With r2SCAN+rVV10, we obtain for a free-standing (010) slab of antipolar orthorhombic (Pbca) Hf₀.₅Zr₀.₅O₂ with 6 cation layers (Miller indices referred to a 10.0 × 5.2 × 5.1 Å cell, alternating Hf and Zr planes, 2 HF adsorbed per 51 Å² cell on each surface) (remark: not checked against measurements; sensitive to the arrangement of H) an avg. cation Bader charge, cation layer no. 1 from higher-vacuum-level surface of 2.68 e, an avg. cation Bader charge, cation layer no. 2 from higher-vacuum-level surface of 2.67 e, an avg. cation Bader charge, cation layer no. 3 from higher-vacuum-level surface of 2.67 e, an avg. cation Bader charge, cation layer no. 4 from higher-vacuum-level surface of 2.67 e, an avg. cation Bader charge, cation layer no. 5 from higher-vacuum-level surface of 2.67 e and an avg. cation Bader charge, cation layer no. 6 from higher-vacuum-level surface of 2.67 e.
With r2SCAN+rVV10, we obtain for a Pbcn TiO₂ (001) slab model (α-PbO₂ prototype, 6 cation layers, no substrate) (indexing cell 4.5 × 5.5 × 4.9 Å, surface cell 2×1, H₂O coverage per face: 5 per 50 Å²) (remark: not checked against measurements) an average Bader charge per cation in cation layer 1 from each surface, both sides averaged of 2.35 e, an average Bader charge per cation in cation layer 2 from each surface, both sides averaged of 2.35 e and an average Bader charge per cation in cation layer 3 from each surface, both sides averaged of 2.35 e.